Computed values

Crystal	Space group	Case	Functional	Ionization potential [eV]
rhombohedral diantimony tritelluride	-	two-dimensional (2D) nanosheet, 3-layer slab	LDA	5.0
TiSn3S7Se	-	neutral Se(S) (site 3 of 5) in a sheet, supercell of 36 atoms	PBEsol	6.4
α-hafnium nitride bromide	-	two-dimensional (2D) nanosheet, 3-layer slab	HSE06@PBE	6.8
BN (boron nitride)	Fmm2, #42	two-dimensional (2D) nanosheet, 4-layer slab	rev-vdW-DF2	5.9